Q: What does r²SCAN give for an In atom (bonded to 5 O and 1 H; to 6 O without the defect; 2.11 Å from the defect) at an O vacancy holding one H (charge -1; as H on metal; the missing O was bonded to 2 In and 1 Zn; nearest metals Zn at 1.8 Å, In at 2.1 Å, In at 2.3 Å, In at 3.3 Å and In at 3.4 Å) in amorphous In-Ga-Zn oxide (In:Ga:Zn = 2:1:3) (remark: not checked against measurements; a learned potential made the glass; metals trap two of the electrons, and in HSE06 such forms are almost never as stable as charge +1; includes a lasting rearrangement of the glass; without the cell's charged background, about 0.2 eV higher per unit of positive charge; with the core hole its sign may differ)?
A: The In 1s BE shift (initial state only) vs. mean In BE of the defect-free film is -0.38 eV and the change in the atom's initial-state In 1s binding energy on introducing the defect is 0.56 eV.

Q: What does r²SCAN give for an In atom (bonded to 4 O; to 5 O without the defect; 3.42 Å from the defect) at an O vacancy (charge 0; the missing O was bonded to 3 In; nearest metals In at 1.5 Å, In at 2.0 Å, In at 2.3 Å, In at 3.4 Å and In at 3.6 Å) in amorphous In2O3 (remark: not checked against measurements; a learned potential made the glass; it may ionize in a larger cell; with the core hole its sign may differ)?
A: The In 1s BE shift (initial state only) vs. mean In BE of the defect-free film is 0.27 eV and the change in the atom's initial-state In 1s binding energy on introducing the defect is -0.01 eV.

Q: What does r²SCAN give for an In atom (with a share of the trapped electrons; neighbours O at 2.06, 2.14 and 2.17 Å; nearest metal In at 2.84 Å; 1.57 Å from the defect) at an O vacancy holding one H (charge -1; as H on metal; the missing O was bonded to 2 In and 1 Zn; nearest metals In at 1.6 Å, In at 1.8 Å, Zn at 2.2 Å, Zn at 2.6 Å and In at 3.4 Å) in amorphous InGaZnO4 of low density (5.24 g/cm³) (remark: not checked against measurements; a learned potential made the glass; metals trap two of the electrons, and in HSE06 such forms are almost never as stable as charge +1; without the cell's charged background, about 0.2 eV higher per unit of positive charge; with the core hole its sign may differ)?
A: The In 1s BE shift (initial state only) vs. mean In BE of the defect-free film is 0.14 eV and the change in the atom's initial-state In 1s binding energy on introducing the defect is 0.38 eV.

Task: estimate the r²SCAN result for an In atom (bonded to 5 O; 2.52 Å from the defect) at an O vacancy holding two H (charge +2; as one H on metal and a hydroxyl; the missing O was bonded to 1 In, 1 Ga and 2 Zn; nearest metals Ga at 1.8 Å, Zn at 2.1 Å, In at 2.5 Å, Zn at 2.9 Å and Zn at 3.5 Å) in amorphous In-Ga-Zn oxide (In:Ga:Zn = 4:2:3) (remark: not checked against measurements; a learned potential made the glass; without the cell's charged background, about 0.2 eV higher per unit of positive charge; with the core hole its sign may differ).
Answer: In 1s BE shift (initial state only) vs. mean In BE of the defect-free film 0.51 eV and change in the atom's initial-state In 1s binding energy on introducing the defect 0.37 eV

Q: What does r²SCAN give for an In atom (bonded to 5 O; 3.83 Å from the defect) at an O vacancy holding one H (charge +1; as H on metal; the missing O was bonded to 2 In, 1 Ga and 1 Zn; nearest metals Ga at 1.9 Å, In at 2.4 Å, In at 2.5 Å, Zn at 2.6 Å and In at 3.4 Å) in amorphous InGaZnO_x (In/Ga/Zn molar ratio 3/1/1) (remark: not checked against measurements; a learned potential made the glass; without the cell's charged background, about 0.2 eV higher per unit of positive charge; with the core hole its sign may differ)?
A: The In 1s BE shift (initial state only) vs. mean In BE of the defect-free film is -0.07 eV and the change in the atom's initial-state In 1s binding energy on introducing the defect is 0.27 eV.

Task: estimate the r²SCAN result for an In atom (bonded to 6 O; 3.53 Å from the defect) at an O vacancy holding one H (charge -1; as H on metal; the missing O was bonded to 1 In and 2 Ga; nearest metals Ga at 1.5 Å, Ga at 1.7 Å, In at 2.7 Å, Zn at 3.1 Å and In at 3.5 Å) in amorphous InGaZnO_x (In/Ga/Zn molar ratio 1/3/2) (remark: not checked against measurements; a learned potential made the glass; metals trap two of the electrons, and in HSE06 such forms are almost never as stable as charge +1; without the cell's charged background, about 0.2 eV higher per unit of positive charge; with the core hole its sign may differ).
Answer: In 1s BE shift (initial state only) vs. mean In BE of the defect-free film -0.24 eV and change in the atom's initial-state In 1s binding energy on introducing the defect -0.18 eV

Task: estimate the r²SCAN result for an In atom (bonded to 6 O; 3.19 Å from the defect) at interstitial H (charge -1; as H on metal; nearest metals Ga at 1.7 Å, Ga at 2.2 Å, In at 2.3 Å, In at 2.9 Å and Ga at 3.1 Å) in amorphous ternary oxide containing indium and gallium in a mole ratio of 1 to 1 (remark: not checked against measurements; a learned potential made the glass; usually not the lowest form at this charge; includes a lasting rearrangement of the glass; without the cell's charged background, about 0.2 eV higher per unit of positive charge; with the core hole its sign may differ).
Answer: In 1s BE shift (initial state only) vs. mean In BE of the defect-free film -0.02 eV and change in the atom's initial-state In 1s binding energy on introducing the defect 0.07 eV

Q: What does r²SCAN give for an In atom (bonded to 5 O; to 4 O without the defect; 3.42 Å from the defect) at an O vacancy (charge +2; the missing O was bonded to 4 In; nearest metals In at 2.1 Å, In at 2.2 Å, In at 2.3 Å, In at 2.3 Å and In at 3.4 Å) in amorphous ternary oxide containing indium and zinc in a mole ratio of 5 to 1 (remark: not checked against measurements; a learned potential made the glass; includes a lasting rearrangement of the glass; without the cell's charged background, about 0.2 eV higher per unit of positive charge; with the core hole its sign may differ)?
A: The In 1s BE shift (initial state only) vs. mean In BE of the defect-free film is 0.56 eV and the change in the atom's initial-state In 1s binding energy on introducing the defect is 0.16 eV.

Q: What does r²SCAN give for an In atom (bonded to 6 O; 3.73 Å from the defect) at interstitial H (charge -1; as a hydroxyl; nearest metals In at 2.4 Å, In at 2.6 Å, In at 2.7 Å, In at 2.8 Å and Ga at 3.1 Å) in amorphous ternary oxide containing indium and gallium in a mole ratio of 2 to 1 (remark: not checked against measurements; a learned potential made the glass; metals trap two of the electrons, and in HSE06 such forms are almost never as stable as charge +1; without the cell's charged background, about 0.2 eV higher per unit of positive charge; with the core hole its sign may differ)?
A: The In 1s BE shift (initial state only) vs. mean In BE of the defect-free film is 0.17 eV and the change in the atom's initial-state In 1s binding energy on introducing the defect is 0.11 eV.

Task: estimate the r²SCAN result for an In atom (with a share of the trapped electrons; neighbours O at 2.20, 2.28, 2.29 and 2.31 Å; nearest metal Zn at 2.73 Å; 1.7 Å from the defect) at an O vacancy holding one H (charge -1; as H on metal; the missing O was bonded to 3 In and 1 Zn; nearest metals In at 1.7 Å, Zn at 2.0 Å, Zn at 2.2 Å, Zn at 2.7 Å and Zn at 3.0 Å) in amorphous ternary oxide containing indium and zinc in a mole ratio of 1 to 3 (remark: not checked against measurements; a learned potential made the glass; it may ionize in a larger cell; metals trap two of the electrons, and in HSE06 such forms are almost never as stable as charge +1; without the cell's charged background, about 0.2 eV higher per unit of positive charge; with the core hole its sign may differ).
Answer: In 1s BE shift (initial state only) vs. mean In BE of the defect-free film 0.25 eV and change in the atom's initial-state In 1s binding energy on introducing the defect -0.03 eV

Q: What does r²SCAN give for an In atom (bonded to 6 O; 2.45 Å from the defect) at interstitial H (charge -1; as H on metal; nearest metals Ga at 1.5 Å, In at 2.3 Å, In at 2.5 Å, In at 3.3 Å and Ga at 3.4 Å) in amorphous In-Ga oxide (In:Ga = 3:1) (remark: not checked against measurements; a learned potential made the glass; usually not the lowest form at this charge; includes a lasting rearrangement of the glass; without the cell's charged background, about 0.2 eV higher per unit of positive charge; with the core hole its sign may differ)?
A: The In 1s BE shift (initial state only) vs. mean In BE of the defect-free film is 0.25 eV and the change in the atom's initial-state In 1s binding energy on introducing the defect is 0.02 eV.

Task: estimate the r²SCAN result for an In atom (with a share of the trapped electrons; neighbours O at 2.04, 2.15, 2.29 and 2.29 Å; nearest metal Zn at 2.96 Å; 1.92 Å from the defect) at an O vacancy (charge 0; the missing O was bonded to 4 In; nearest metals In at 1.9 Å, In at 2.1 Å, In at 2.2 Å, In at 2.4 Å and Zn at 3.5 Å) in amorphous ternary oxide containing indium and zinc in a mole ratio of 1 to 1 (remark: not checked against measurements; a learned potential made the glass; it may ionize in a larger cell; with the core hole its sign may differ).
Answer: In 1s BE shift (initial state only) vs. mean In BE of the defect-free film 0.26 eV and change in the atom's initial-state In 1s binding energy on introducing the defect 0.20 eV

Task: estimate the r²SCAN result for an In atom (with a share of the trapped electrons; neighbours O at 2.19, 2.23, 2.27, 2.34 and 2.53 Å; nearest metal In at 2.77 Å; 3.47 Å from the defect) at interstitial H (charge -1; as a hydroxyl; nearest metals In at 2.5 Å, In at 2.6 Å, In at 2.8 Å, In at 2.8 Å and Zn at 3.4 Å) in amorphous InGaZnO_x (In/Ga/Zn molar ratio 10/1/1) (remark: not checked against measurements; a learned potential made the glass; it may ionize in a larger cell; metals trap two of the electrons, and in HSE06 such forms are almost never as stable as charge +1; without the cell's charged background, about 0.2 eV higher per unit of positive charge; with the core hole its sign may differ).
Answer: In 1s BE shift (initial state only) vs. mean In BE of the defect-free film 0.41 eV and change in the atom's initial-state In 1s binding energy on introducing the defect 0.03 eV

Task: estimate the r²SCAN result for an In atom (bonded to 5 O; 3.50 Å from the defect) at interstitial H (charge -1; as H on metal; nearest metals Ga at 1.6 Å, Ga at 2.4 Å, Ga at 2.7 Å, Ga at 2.8 Å and Zn at 3.4 Å) in amorphous InGaZnO_x (In/Ga/Zn molar ratio 1/2/1) (remark: not checked against measurements; a learned potential made the glass; usually not the lowest form at this charge; without the cell's charged background, about 0.2 eV higher per unit of positive charge; with the core hole its sign may differ).
Answer: In 1s BE shift (initial state only) vs. mean In BE of the defect-free film 0.15 eV and change in the atom's initial-state In 1s binding energy on introducing the defect -0.13 eV

Task: estimate the r²SCAN result for an In atom (bonded to 5 O; to 4 O without the defect; 2.59 Å from the defect) at interstitial H (charge +1; as a hydroxyl; nearest metals In at 2.6 Å, Zn at 2.6 Å, In at 2.7 Å, In at 3.1 Å and In at 3.2 Å) in amorphous ternary oxide containing indium and zinc in a mole ratio of 2 to 1 (remark: not checked against measurements; a learned potential made the glass; includes a lasting rearrangement of the glass; without the cell's charged background, about 0.2 eV higher per unit of positive charge; with the core hole its sign may differ).
Answer: In 1s BE shift (initial state only) vs. mean In BE of the defect-free film 0.34 eV and change in the atom's initial-state In 1s binding energy on introducing the defect 0.10 eV

Task: estimate the r²SCAN result for an In atom (with a share of the trapped electrons; neighbours O at 2.18, 2.19, 2.22, 2.25 and 2.32 Å; nearest metal In at 2.86 Å; 4.14 Å from the defect) at interstitial H (charge -1; as a hydroxyl; nearest metals Ga at 2.3 Å, In at 2.4 Å, In at 2.4 Å, Zn at 2.5 Å and Ga at 2.5 Å) in amorphous In-Ga-Zn oxide (In:Ga:Zn = 2:2:1) (remark: not checked against measurements; a learned potential made the glass; it may ionize in a larger cell; metals trap two of the electrons, and in HSE06 such forms are almost never as stable as charge +1; without the cell's charged background, about 0.2 eV higher per unit of positive charge; with the core hole its sign may differ).
Answer: In 1s BE shift (initial state only) vs. mean In BE of the defect-free film -0.07 eV and change in the atom's initial-state In 1s binding energy on introducing the defect 0.41 eV